{"compound": "rutile TiO2", "space_group": "P42/mnm", "system": "gold substitutional on titanium, charge +1, atom: Au with 6 O at 1.98 to 2.00 Å, part of the defect", "method": "PBEsol ΔSCF on r²SCAN geometries", "remark": "such values missed their lab check, which had only other elements; the frozen core may make Au's shifts too large; less sure, as charge may have moved towards the hole", "core-level Au 4f binding-energy shift (relative to Au on Ti's site at charge -3) [eV]": 5.06}